First-principles data

* TlAgGa$_{2}$Cl$_{8}$ [R$\bar{3}$]: r²SCAN+rVV10 average volume per atom 25.5 Å^3/atom